DFT results

PET-OMat-S (machine-learned potential) run on InAlGe in P6_3/mmc, hexagonal (remark: doubtful: it relaxed to a cell whose proportions differ from the given one's by over 8%) finished: stiffness matrix element C44 = 7.23 GPa, Poisson's ratio (Voigt–Reuss–Hill average) = 0.401, longitudinal wave velocity of the polycrystalline aggregate = 3.071 km s⁻¹, vt (polycrystal) = 1.246 km s⁻¹, Debye temperature derived from elastic moduli = 146.4 K
SevenNet-0 (machine-learned potential) run on Pb2SnSe3 in P-3m1, trigonal finished: stiffness matrix element C44 = 32.27 GPa, Poisson's ratio (Voigt–Reuss–Hill average) = 0.310, longitudinal wave velocity of the polycrystalline aggregate = 3.032 km s⁻¹, vt (polycrystal) = 1.592 km s⁻¹, Debye temperature derived from elastic moduli = 171.9 K